DFT results

We ran PBEsol on r²SCAN+rVV10 geometries on t-ZrO2(100) (space group P42/nmc) between Ta-terminated TaN(111) electrodes in short circuit (8 cation planes thick, clamped to the polar phase's lattice, pseudocubic indices, fourfold axis in the plane along the polar phase's long axis, rock-salt TaN strained to fit the film, abrupt single-domain model) (remark: the same calculation in HSE06 missed its lab check; an electrode reconstructed; a band edge may be pinned at the Fermi level) and found that its electron barrier (mean of both interfaces) is 0.35 eV and its hole barrier (mean of both interfaces) is 3.70 eV.

When GaAs (F-43m) at 6.25% Sb occupancy of the As site (1.4×10²¹ Sb atoms per cm³) (periodic array of neutral dopants, at the undoped r2SCAN lattice, no spin-orbit coupling) is calculated with HSE06 on r²SCAN geometries (remark: not checked against measurements), the energy of the conduction valley at L relative to the band edge (undoped host) is 0.414 eV and the change on doping in the energy of the conduction valley at L relative to the band edge is -0.044 eV.

We ran r²SCAN on r²SCAN+rVV10 geometries on a C atom (bonded to O and 2 C, and to N of the surface) of intact adsorbed acetylacetone (enol) on bare GaN(10-10) (coverage 1.01 per nm²) (remark: at best metastable, as a reacted form is lower) and found that its Bader charge of C (ground state) is 0.88 e, its Bader charge of C (with the core hole, counting its charge) is -0.18 e and its adsorbate's gain of Bader electrons with the core hole (which overstates the charge transfer) is 0.61.

When the Mo_In defect in bixbyite indium oxide (charge +1, spin 1, on the In site with 6 O at a mean 2.19 Å, about C2 symmetry, nucleus: Mo with 6 O at 2.01 to 2.16 Å, part of the defect and with the most spin) is calculated with HSE (remark: transition-metal guests' couplings missed their lab check; the orbital term is left out, and may be large), the isotropic ⁹⁵Mo hyperfine coupling a is 84.9 MHz and the axial ⁹⁵Mo hyperfine coupling b (A∥ = a + 2b) is -9.66 MHz.

We ran harmonic transition-state theory on r²SCAN+rVV10//rev-vdW-DF2 on CH3CH(CH3)OH* → CH3CH(CH2)OH* + H* on Ru(0001) precovered with 1.3 hfac nm⁻² (1.59 nm² cell, hfac: hexafluoroacetylacetonate) (remark: the same calculation in rev-vdW-DF2 missed its lab check on clean surfaces' barriers; may be too fast, as any rise to the separated fragments isn't counted) and found that its log10 of the forward rate constant in s⁻¹ (200 °C) is 7.2, its log10 of the forward rate constant in s⁻¹ (300 °C) is 8.0 and its log10 of the forward rate constant in s⁻¹ (400 °C) is 8.6.

We ran r²SCAN on an O atom (bonded to 3 Ga; 2.81 Å from the defect) at interstitial H (charge -1; as a hydroxyl; nearest metals Ga at 2.3 Å, Ga at 2.6 Å, Ga at 2.7 Å, Zn at 3.0 Å and Ga at 3.2 Å) in Ga-Zn-O in the amorphous phase (Ga:Zn at. ratio 5:1) (remark: not checked against measurements; a learned potential made the glass; metals trap two of the electrons; includes a lasting rearrangement of the glass; without the cell's charged background, about 0.2 eV higher per unit of positive charge; with the core hole its sign may differ) and found that its initial-state O 1s binding-energy shift (relative to its element's mean in the defect-free film) is 0.71 eV and its initial-state O 1s binding-energy shift (relative to the same atom without the defect) is -0.06 eV.

We ran PBEsol ΔSCF on r²SCAN+rVV10 geometries on a surface As atom (bonded to 3 Ga, and to Ti of the adsorbate; 0.4 Å below the adsorbate-free surface's top heavy atom) beside intact adsorbed TiCl4 on clean GaAs(110) slab (coverage 0.74 per nm²) (remark: its lab check passed, but had no case like this; its calibration, in a metal, may not carry over) and found that its core-level As 3d5/2 binding energy (from the vacuum level of the adsorbate-free surface, calibrated to one measured line) is 45.89 eV.

When Ir on Si's site in diamond cubic Si (Fd-3m) (net spin 1 μB at charge 0 and 0 μB at charge -1) is calculated with DD-r²SCAN (remark: such values missed their lab check), the emission width at 0 K (hole capture at charge -1) is 0.11 eV.